DFT results

When LiMnSeTe in Cm (+1.5% uniaxial strain along [100]) is calculated with DFT (PBEsol), the unit cell dimension a is 7.881 Å, the b lattice parameter is 3.299 Å, the unit-cell edge length c is 8.104 Å, the density ρ is 4.614 g/cm^3, the avg. NN distance r_NN is 2.509 Å and the shortest Se–neighbor distance in the first coordination shell is 2.441 Å. We ran DFT (r2SCAN) on Hf2KLaO6 in Fm-3m (at 9 GPa) and found that its unit cell dimension a is 8.095 Å, its density ρ is 7.899 g/cm^3, its avg. NN distance r_NN is 2.192 Å, its shortest O–neighbor distance in the first coordination shell is 2.024 Å, its maximum first-shell bond length around oxygen is 2.024 Å and its ΔV/V_0 is -4.434 %. When Bi3Sn3Th2 in R-3m (-3% uniaxial strain along [0001]) is calculated with DFT (r2SCAN), the unit cell dimension a is 6.940 Å, the unit-cell edge length c is 16.30 Å, the density ρ is 10.60 g/cm^3, the avg. NN distance r_NN is 3.375 Å, the shortest Bi–neighbor distance in the first coordination shell is 3.375 Å and the maximum first-shell bond length around bismuth is 3.470 Å. We ran PBE+D3(BJ) on WMo2VS8 in P-6m2 and found that its unit cell dimension a is 3.148 Å, its unit-cell edge length c is 23.91 Å, its density ρ is 5.529 g/cm^3 and its avg. NN distance r_NN is 2.386 Å. We ran DFT (PBE) on Al3As5GaIn in R3m (-0.75% biaxial strain in the (0001) plane) and found that its unit cell dimension a is 4.085 Å, its unit-cell edge length c is 50.67 Å, its density ρ is 4.354 g/cm^3, its avg. NN distance r_NN is 2.492 Å, its shortest Al–neighbor distance in the first coordination shell is 2.481 Å and its maximum first-shell bond length around aluminum is 2.494 Å. When FeO6OsSr2 in I4/mmm is calculated with PBE+U, the unit cell dimension a is 5.643 Å and the unit-cell edge length c is 7.901 Å. When a 2D sheet of cobalt(II) bromide is calculated with DFT (PBEsol), the unit cell dimension a is 3.619 Å, the avg. NN distance r_NN is 2.528 Å, the thickness between the outermost atoms is 2.847 Å, the shortest Br–neighbor distance in the first coordination shell is 2.528 Å and the maximum first-shell bond length around bromine is 2.528 Å. When AgLuP2Zn in P3m1 (+1% uniaxial strain along [0001]) is calculated with DFT (PBEsol), the unit cell dimension a is 3.991 Å, the unit-cell edge length c is 6.594 Å, the density ρ is 7.489 g/cm^3, the avg. NN distance r_NN is 2.524 Å, the shortest Ag–neighbor distance in the first coordination shell is 2.490 Å and the maximum first-shell bond length around silver is 2.849 Å. When PdNi5Al6 in C2/m (-0.75% biaxial strain in the (010) plane) is calculated with DFT (PBEsol), the unit cell dimension a is 8.152 Å, the b lattice parameter is 5.847 Å, the unit-cell edge length c is 6.423 Å, the density ρ is 6.418 g/cm^3, the avg. NN distance r_NN is 2.478 Å and the shortest Ni–neighbor distance in the first coordination shell is 2.467 Å. We ran DFT (PBEsol) on Ge2MoSi2W in Cm and found that its unit cell dimension a is 8.006 Å, its b lattice parameter is 4.601 Å, its unit-cell edge length c is 9.201 Å, its density ρ is 9.430 g/cm^3, its avg. NN distance r_NN is 2.614 Å and its interaxial angle β in the conventional cell is 90.01 degrees. When MnFe2NiB2 in Fmm2 is calculated with DFT (PBEsol), the unit cell dimension a is 4.177 Å, the b lattice parameter is 7.078 Å, the unit-cell edge length c is 7.055 Å, the density ρ is 7.864 g/cm^3, the avg. NN distance r_NN is 2.121 Å and the shortest Ni–neighbor distance in the first coordination shell is 2.136 Å. When Ge2TiSbTe5 in P3m1 is calculated with rev-vdW-DF2, the unit cell dimension a is 4.150 Å, the unit-cell edge length c is 16.98 Å, the density ρ is 6.247 g/cm^3, the avg. NN distance r_NN is 2.888 Å, the shortest Te–neighbor distance in the first coordination shell is 2.828 Å and the maximum first-shell bond length around tellurium is 3.110 Å.